At the OFR2 level, orthorhombic ordered Hf$_{1.5}$Ti$_{0.5}$N (space group Amm2) (+0.5% equibiaxial strain in (001)) shows a D(E) averaged from about 0.2 eV below to about 0.2 eV above E$_F$ of 0.442 states/eV per atom.